Q: What does PBEsol on r2SCAN+rVV10 geometries give for TiO₂ in the rutile structure with Ti partially replaced by Al and Mo (2 and 1, respectively, in 8 formula units) (Imm2 symmetry, lowest in energy of the configurations tested, relaxed at zero stress, axes as in ideal rutile (a ≤ b)) (remark: not checked against measurements; functionals give different space groups)?
A: The average c-axis Born charge of molybdenum is 8.75 e.